Simulation summary

## AgMg2GaTe4 [I-42m]
r2SCAN results
theoretical density: 4.74 g cm⁻³
energy above the convex hull of competing phases: 14 meV/atom
cohesive energy Ec: 2.96 eV atom⁻¹